PET-OMat-S+D3(BJ) (machine-learned potential) run on C14H4Te12 (No. 4) finished: G_Hill = 10.41 GPa, polycrystalline Young's modulus (Hill) = 24.76 GPa, ν (Hill average) = 0.189